Computed values

acidic In–Sb hydrolysis (cluster: InCl2(H2O)-SbH2, model for: InSb, etchant: aq. H3O⁺), 3 further explicit waters, etchant at 1 mol/L, hydrolysis / ωB97M-V/SMD//B3LYP-D4 (remark: this method missed its lab check; the metal has fewer neighbors than in many solids, so may react far more easily than its film; the metal may hold too few waters; ωB97M-V's barriers on metals are below measured ones) / free energy of activation ΔG_act (25 °C, max. rise from reactants or any prior minimum): 108.7 kJ mol⁻¹ / log10 of the per-bond transition state theory rate in s⁻¹ at 25 °C in 1 M etchant: -6.3
amorphous-phase InGaZnO4, In atom (bonded to 5 O; 3.79 Å from the defect) at an O vacancy holding two H (charge +2; as one H on metal and a hydroxyl; the missing O was bonded to 2 In and 1 Zn; nearest metals In at 2.0 Å, In at 2.3 Å, Zn at 2.7 Å, Ga at 3.4 Å and Ga at 3.6 Å) / LAK on r2SCAN geometries (remark: such values missed their lab check, which had only other elements; a learned potential made the glass; the structure isn't a minimum in HSE06) / C_Q (e²qQ/h) of ¹¹⁵In: 214 MHz